Simulation summary

formula, space group, system, method, remark, energy of solution ΔE_sol (ZPE not included) [eV], heat of solution with the ZPE correction calculated in r2SCAN [eV]
VC, #225, "F(i) defect, most stable configuration, F on the site of a displaced C atom, 6 V and 4 C neighboring F, host C left off lattice positions, relative to F2 gas", r²SCAN+rVV10 on rescaled r²SCAN geometries, "not checked against measurements; run without spin, though r2SCAN would give the crystal moments", -0.09, -0.07